bare Ge(100) in the p(2×2) buckled-dimer reconstruction, surface Ge atom (bonded to 3 Ge, and to N of the adsorbate; 0.4 Å below the adsorbate-free surface's top heavy atom) beside the adsorbed product of the step Ta(NMe2)5 → Ta(NMe2)4* + NMe2*, coverage = 0.78/nm2 by r2SCAN+rVV10 (remark: the product may have lower forms) → Ge-Ge bond length (min) 2.49 Å, maximum Ge–Ge bond length 2.54 Å, distance from surface Ge to the bonded N atom of the adsorbate 1.90 Å